Calculations on Ca₃BiBr₃ (Pm3̄m, cubic) with hybrid DFT (HSE06) yield a calculated VBM–CBM gap of 2.40 eV.
With HSE06+D3, we obtain for NbBrCl (F4̄3m, cubic) a calculated VBM–CBM gap of 2.43 eV.
With DFT-PBEsol, we obtain for NaCuO₂ (C2/m, monoclinic) a calculated VBM–CBM gap of 0.46 eV.
Calculations on Be(OH)₂ (P4₂/nmc, tetragonal) with hybrid DFT (HSE06) yield a calculated VBM–CBM gap of 6.64 eV.